Calculated properties

According to EAM (force field), CoPt₂Pd (P4/mmm, #123) (remark: without LO-TO splitting) has a maximum zone-center phonon frequency (no LO-TO splitting) of 242 cm⁻¹.

According to PET-OMAD-S (machine-learned potential), Pb3Hg2ZnS6 (P3m1) (remark: without LO-TO splitting) has a maximum zone-center phonon frequency (no LO-TO splitting) of 303 cm⁻¹.

According to PBEsol, thortveitite-type Co₂As₂O₇ (remark: doubtful: it relaxed to a cell whose proportions differ from the given one's by over 8%; without LO-TO splitting) has a maximum zone-center phonon frequency (no LO-TO splitting) of 911 cm⁻¹.

At the PET-OMat-S (machine-learned potential) level, AgCu₂GaS₄ (I-42m, #121) (remark: without LO-TO splitting) shows a maximum zone-center phonon frequency (no LO-TO splitting) of 329 cm⁻¹.

At the PBEsol level, TiNbVW (F-43m, #216) (+1.5% equibiaxial strain in (001), other strain components zero) (remark: without LO-TO splitting) shows a maximum zone-center phonon frequency (no LO-TO splitting) of 229 cm⁻¹.

According to WC, PtAg₃ (Pm-3m, #221) (+2% [001] uniaxial strain) (remark: without LO-TO splitting) has a maximum zone-center phonon frequency (no LO-TO splitting) of 196 cm⁻¹.

At the HSE12 level, HgBr₃ (C2, #5) (remark: doubtful: it relaxed to a cell whose proportions differ from the given one's by over 8%; without LO-TO splitting) shows a maximum zone-center phonon frequency (no LO-TO splitting) of 182 cm⁻¹.

According to r2SCAN, ordered Ga₀.₂₅Al₀.₇₅N (P-43m, #215) (at 20 GPa) (remark: without LO-TO splitting) has a maximum zone-center phonon frequency (no LO-TO splitting) of 797 cm⁻¹.